Computed values

HSE06 (partly with r2SCAN force constants) + T-matrix and Boltzmann transport run on rutile tin(IV) oxide in P42/mnm, Na_Sn center, q = -3, defect density 1×10²⁰ cm⁻³, without phonon-carrier scattering, orientational average (remark: the same calculation in r2SCAN missed its lab check on dopants that give free carriers; the defect's scattering is probably a little low; the change in the bonds probably reaches beyond the atoms calculated) finished: lattice thermal conductivity at 300 K (free paths limited by boundaries to 20 nm) = 9.62 W/(m K), lattice thermal conductivity at 300 K (free paths limited by boundaries to 100 nm) = 16.7 W/(m K), lattice thermal conductivity at 300 K (free paths limited by boundaries to 1000 nm) = 25.7 W/(m K)